## hcp Ru (P63/mmc), -2% uniaxial strain along [1-100]
GFN1-xTB (tight binding) results
energy relative to the unstrained cell: 6.777 meV/atom
uniaxial stress, positive in tension: -8.161 GPa

## AuCuGa2Se4 (I-42m)
PBEsol results
elastic constant C44: 30.54 GPa
highest zone-centre vibration of the computed cell: 249.2 cm⁻¹
Poisson's ratio (Hill average): 0.352
longitudinal speed of sound in a polycrystal: 3.883 km/s
transverse speed of sound in a polycrystal: 1.855 km/s
elastic Debye temperature: 219.0 K

## SrZnO2 (strontium zincate) (R-3m)
r2SCAN+D4 results
mean electron mass: 0.54 m_e

## CuRuZn2 (P4/mmm)
HSE06 results
bulk modulus: 159 GPa